{"compound": "rhombohedral BaTiO3", "system": "Ag(Ti)", "method": "DD-RSH-CAM", "zero phonon line (electron capture at charge -2) [eV]": 2.90, "relaxation energy (electron capture at charge -2) [eV]": 1.14, "mean phonon energy (electron capture at charge -2) [meV]": 80, "lower bound on the Huang Rhys factor (electron capture at charge -2)": 14.2, "classical barrier to nonradiative capture (electron capture at charge -2) [eV]": 0.68, "emission peak if radiative (electron capture at charge -2) [eV]": 1.76}
{"compound": "amorphous HfO2 surface with F at an areal density of 6.7 atoms/nm²", "system": "surface Hf atom (bonded to 3 O and 3 F, and to N of the adsorbate; 2.7 Å below the adsorbate-free surface's top heavy atom) beside intact adsorbed NH3, surface concentration Γ = 0.84 nm⁻²", "method": "r2SCAN ΔSCF on r2SCAN+rVV10 geometries", "remark": "its lab check passed, but had no case like this; one small patch, and a learned potential made the glass; the surface is metastable, as it has a lower form; its calibration, in a metal, may not carry over; a bond of the surface opens; less sure for a transition metal in a compound", "core-level Hf 4f7/2 binding energy (from the vacuum level of the adsorbate-free surface, calibrated to one measured line) [eV]": 22.50}
{"compound": "H interstitial near the amorphous Al2O3/amorphous Si3N4 interface", "system": "amorphous Al2O3 layer, 4.6 Å away from interface 1, bonded to 1 oxygen when the charge is +1 and to 1 aluminum when it is -1", "method": "HISS", "remark": "one site in one model; the H stays a proton, with its electrons on the stack's own atoms; its depth differs with its charge; the same calculation in HSE06 missed its lab check", "effective correlation energy U (charge 0) [eV]": -3.08}
{"compound": "phosphosilicate glass (PSG) with P:Si = 1:8 (Si32P4O74 model)", "system": "reaction P=O + H2 → P(H)-OH of one molecule with one P=O bond, attack on P with 4 O ligands, at one double bond of length 1.46 Å selected for a low TS, its O attached to 1 P", "method": "r2SCAN+rVV10", "remark": "not checked against measurements; the glass is a bond-switching model", "energy of the molecule beside the bond before it reacts (relative to the free gas and the empty glass) [eV]": -0.04}
{"compound": "homogeneous gas-phase protolytic reaction between Al(OH)2F and H2O producing Al(OH)3 and HF", "method": "ωB97M-V//ωB97X-D3(BJ)", "reaction enthalpy at 298 K [kJ/mol]": 44.6, "Gibbs energy of reaction at 100 °C and 1 bar [kJ/mol]": 51.0, "Gibbs energy of reaction at 200 °C and 1 bar [kJ/mol]": 52.5, "Gibbs energy of reaction at 300 °C and 1 bar [kJ/mol]": 53.9, "Gibbs energy of reaction at 400 °C and 1 bar [kJ/mol]": 55.1}
{"compound": "amorphous In-Ga oxide (In:Ga = 1:5)", "system": "O atom (bonded to 1 In and 2 Ga at 1.82 to 2.13 Å) (the 3rd highest in coupling of 3 such), defect-free, quenched sample 8", "method": "HSE06 on r2SCAN geometries", "remark": "such values missed their lab check; a learned potential made the glass", "quadrupole coupling C_Q of ¹⁷O [MHz]": -5.27}
{"compound": "wurtzite GaN", "space_group": "#186", "system": "Li(Ga)-V(N), charge -1, atom: Ga with 3 N at 1.96 to 1.97 Å, 1.9 Å from the defect", "method": "PBEsol ΔSCF on r2SCAN geometries", "remark": "such values missed their lab check, which had only other elements", "core-level Ga 2p binding-energy shift (relative to the perfect crystal) [eV]": -0.16}
{"compound": "2H-AlN", "system": "Ti(Al)-Zr(Al), most favourable atomic arrangement for each defect charge", "method": "DFT-r2SCAN", "remark": "not checked against measurements", "relaxation volume (charge +1, Fermi level at the valence band top) [Å³]": 12.6, "relaxation volume (charge +1, Fermi level at the conduction band bottom) [Å³]": 19.3, "slope of the formation energy with tensile biaxial strain in the (001) plane (charge +1, Fermi level at the valence band top) [meV/%]": -284, "slope of the formation energy with tensile strain under uniaxial stress along [100] (charge +1, Fermi level at the valence band top, minimum over orientations) [meV/%]": -114, "slope of the formation energy with tensile strain under uniaxial stress along [100] (charge +1, Fermi level at the valence band top, maximum over orientations) [meV/%]": -95}
{"compound": "heavily Zn-doped 4H-SiC (P6_3mc) with 2.78% substitution on the C sublattice (1.3×10²¹ cm⁻³)", "system": "periodically repeated neutral dopants, h site coordinated by 4 Si, r2SCAN lattice constants of the pristine host, site symmetry 3m, no SOC", "method": "HSE06 on r2SCAN geometries", "remark": "not checked against measurements; another form is close in energy, and other methods may prefer it", "band velocity relative to the undoped band's (corrected for the array's band folding, valence band, at the level that one hole per dopant would reach)": 0.93, "spectral weight kept by the unfolded band (valence band, at the level that one hole per dopant would reach) [%]": 77, "share of the band on Zn (valence band, at the level that one hole per dopant would reach) [%]": 0.3, "share of the band on the replaced atom before doping (valence band, at the level that one hole per dopant would reach) [%]": 2.1}
{"compound": "a single Ag adatom on Ti(0001) under 3% of biaxial compression", "method": "r2SCAN+rVV10", "remark": "this method missed its lab check on metal adatoms; the clean slab's structure differs between functionals", "adsorption energy from the free atom (negative if bound) [eV]": -3.074}
{"compound": "an extra O atom in amorphous Ni55W45", "system": "mean over cells, without zero-point energy", "method": "PBEsol on rescaled r2SCAN geometries", "remark": "not checked against measurements; the glass itself settled at a site, which makes this unsure; a cell of the glass isn't fully settled; a most stable site has a host atom moved to another place, and a lower one may have been missed; a learned potential made the glass", "solution energy at the most stable site (per atom, from triplet O2 gas) [eV]": -2.44}
{"compound": "layered hexagonal phase of AlN containing magnesium at 16.7% and silicon at 16.7% of the cation sites, constrained to stay flat", "system": "+3% biaxial strain relative to the wurtzite phase's (0001) plane, one Al32Mg8Si8N48 SQS cell", "method": "DFT-r2SCAN", "remark": "not checked against measurements", "energy relative to the wurtzite film [meV per formula unit]": 245.5}
{"compound": "V_O in a-Ga-Zn-O (Ga:Zn = 5:1)", "system": "174-atom cell, configuration 7", "method": "HISS + transition-state theory with r2SCAN prefactors", "remark": "a learned potential made the glass; not checked against measurements", "activation energy of the defect's diffusivity (charge +2, 100 to 400 °C) [eV]": 1.54, "log10 of the diffusivity's Arrhenius prefactor in cm²/s (charge +2, 100 to 400 °C)": -1.0}
{"compound": "an O vacancy near the interface of amorphous Hf0.5Zr0.5O2 on amorphous SiO2", "system": "2.7 Å into the amorphous Hf0.5Zr0.5O2 from interface 1, total charge +1, reaction: H in the O vacancy → the vacancy + H on a nearby anion", "method": "HISS", "remark": "one path at one site in one model; not checked against measurements", "forward barrier [eV]": 3.24, "reverse barrier [eV]": 0.30, "reaction energy (final less initial state) [eV]": 2.94}
{"compound": "amorphous phase of In-Ga-Zn-O with 2:1:3 cation stoichiometry", "system": "Zn atom (bonded to 4 O; 2.31 Å from the defect) at interstitial H (charge -1; as a hydroxyl; nearest metals Zn at 2.3 Å, Zn at 2.3 Å, Zn at 2.5 Å, Zn at 2.6 Å and Zn at 2.8 Å)", "method": "DFT-r2SCAN", "remark": "not checked against measurements; a learned potential made the glass; metals trap two of the electrons, and in HSE06 such forms are almost never as stable as charge +1; includes a lasting rearrangement of the glass; without the cell's charged background, about 0.2 eV higher per unit of positive charge; with the core hole its sign may differ", "initial-state Zn 1s binding-energy shift (relative to its element's mean in the defect-free film) [eV]": -0.10, "initial-state Zn 1s binding-energy shift (relative to the same atom without the defect) [eV]": -0.27}
{"compound": "non-crystalline In-Zn oxide of metal composition In:Zn = 2:1", "system": "13 O atoms (those within 4 Å of the defect) at an O vacancy holding one H (charge +1; as H on metal; the missing O was bonded to 3 In and 1 Zn; nearest metals In at 2.0 Å, Zn at 2.2 Å, In at 2.2 Å, In at 2.7 Å and Zn at 3.3 Å)", "method": "DFT-r2SCAN", "remark": "not checked against measurements; a learned potential made the glass; without the cell's charged background, about 0.2 eV higher per unit of positive charge", "mean initial-state O 1s binding-energy shift (relative to the same atoms without the defect) [eV]": 0.06}